{"compound": "amorphous In-Zn-O with In:Zn = 1:5", "system": "O atom (bonded to 4 Zn; 1.93 Å from the defect) at interstitial H (charge +1; as a hydroxyl; nearest metals Zn at 2.5 Å, Zn at 2.5 Å, Zn at 2.5 Å, Zn at 2.6 Å and Zn at 2.7 Å)", "method": "r2SCAN meta-GGA", "remark": "not checked against measurements; a learned potential made the glass; without the cell's charged background, about 0.2 eV higher per unit of positive charge; with the core hole its sign may differ", "initial-state O 1s binding-energy shift (relative to its element's mean in the defect-free film) [eV]": 0.56, "initial-state O 1s binding-energy shift (relative to the same atom without the defect) [eV]": 0.23}
{"compound": "amorphous InGaZnO4 quenched at 3 K/ps", "system": "Zn atom (bonded to 4 O; 3.43 Å from the defect) at an O vacancy holding two H (charge 0; as two H on metals; the missing O was bonded to 3 In and 1 Zn; nearest metals Zn at 1.9 Å, In at 2.2 Å, In at 2.2 Å, In at 2.3 Å and Ga at 3.1 Å)", "method": "r2SCAN meta-GGA", "remark": "such values missed their lab check; a learned potential made the glass", "quadrupole coupling C_Q of ⁶⁷Zn [MHz]": 41.3, "field-gradient asymmetry η": 0.57}